First-principles data

Y$_4$CNS$_2$ (P2/m) (+1.6% biaxial strain in the (001) plane) was studied in PET-MAD-S 1.6 (machine-learned potential), where its energy difference ΔE with respect to the unstrained lattice equals 6.389 meV atom⁻¹ and its ⟨σ$_∥$⟩ (tension positive) equals 3.402 GPa.
Within PET-OMAD-S (machine-learned potential), CsCuF$_6$ (R-3) (+1.5% biaxial strain in the (10-10) plane) is found to have an energy difference ΔE with respect to the unstrained lattice of 0.683 meV atom⁻¹ and a ⟨σ$_∥$⟩ (tension positive) of 0.422 GPa.
Within SevenNet-0 (machine-learned potential), TaPt$_3$ (Pm-3m) (+1% biaxial strain in the (110) plane) is found to have an energy difference ΔE with respect to the unstrained lattice of 2.987 meV atom⁻¹ and a ⟨σ$_∥$⟩ (tension positive) of 3.041 GPa.
Zn4SiGe3O12 (Cm) (+3% biaxial strain in the (010) plane, other dimensions held) was studied in PET-OMAD-S (machine-learned potential), where its energy difference ΔE with respect to the unstrained lattice equals 5.525 meV atom⁻¹ and its ⟨σ$_∥$⟩ (tension positive) equals 1.866 GPa.
Within r²SCAN, Pb2SiGe2 (Cm) (-2% uniaxial strain along [100]) is found to have an energy difference ΔE with respect to the unstrained lattice of 3.076 meV atom⁻¹ and a tension-positive uniaxial stress of -1.570 GPa.
SrLaPt$_2$P$_2$ (P-3m1) (-2% biaxial strain in the (0001) plane) was studied in PET-OMat-S (machine-learned potential), where its energy difference ΔE with respect to the unstrained lattice equals 13.30 meV atom⁻¹ and its ⟨σ$_∥$⟩ (tension positive) equals -4.868 GPa.
Within r²SCAN, InAl$_2$GaSb$_3$As (Pm) (-1% biaxial strain in the (001) plane) is found to have an energy difference ΔE with respect to the unstrained lattice of 2.076 meV atom⁻¹ and a ⟨σ$_∥$⟩ (tension positive) of -1.149 GPa.
Pt$_2$Ag$_5$Au$_5$ (Pmmm) (-2% uniaxial strain along [010]) was studied in MACE-MPA-0 (machine-learned potential), where its energy difference ΔE with respect to the unstrained lattice equals 1.206 meV atom⁻¹ and its tension-positive uniaxial stress equals -1.062 GPa.
γ-Ba$_4$Ta$_2$O$_9$ (P6$_3$/m) (+1.2% uniaxial strain along [1-100]) was studied in r²SCAN, where its energy difference ΔE with respect to the unstrained lattice equals 0.811 meV atom⁻¹ and its tension-positive uniaxial stress equals 1.174 GPa.
Within MACE-MPA-0 (machine-learned potential), Cu$_4$ZnCdSi$_2$S$_4$Se$_4$ (P1) (+0.5% uniaxial strain along [010]) is found to have an energy difference ΔE with respect to the unstrained lattice of 0.104 meV atom⁻¹ and a tension-positive uniaxial stress of 0.323 GPa.
Within PBEsol, TaWMo4CuIr (Pmm2) (+3% biaxial strain in the (010) plane) is found to have an energy difference ΔE with respect to the unstrained lattice of 43.34 meV atom⁻¹ and a ⟨σ$_∥$⟩ (tension positive) of 14.58 GPa.
Cd6S2SeTe3 (Cm) (+2% biaxial strain in the (001) plane) was studied in Stillinger-Weber (force field), where its energy difference ΔE with respect to the unstrained lattice equals 6.111 meV atom⁻¹ and its ⟨σ$_∥$⟩ (tension positive) equals 1.640 GPa.
Within CHGNet 0.3.0 (machine-learned potential), FeCo7 (Fm-3m) (-1% biaxial strain in the (001) plane) is found to have an energy difference ΔE with respect to the unstrained lattice of 0.626 meV atom⁻¹ and a ⟨σ$_∥$⟩ (tension positive) of -0.864 GPa.
Within MACE-MPA-0 (machine-learned potential), HfO (P-62m) (-1% uniaxial strain along [11-20]) is found to have an energy difference ΔE with respect to the unstrained lattice of 0.365 meV atom⁻¹ and a tension-positive uniaxial stress of -0.901 GPa.
Hg$_2$GeTe$_4$ (I-4) (-3% biaxial strain in the (100) plane, other dimensions held) was studied in PBEsol, where its energy difference ΔE with respect to the unstrained lattice equals 14.09 meV atom⁻¹ and its ⟨σ$_∥$⟩ (tension positive) equals -2.525 GPa.
Within rVV10, SbS (P-3m1) (-1% biaxial strain in the (0001) plane) is found to have an energy difference ΔE with respect to the unstrained lattice of 1.467 meV atom⁻¹ and a ⟨σ$_∥$⟩ (tension positive) of -0.893 GPa.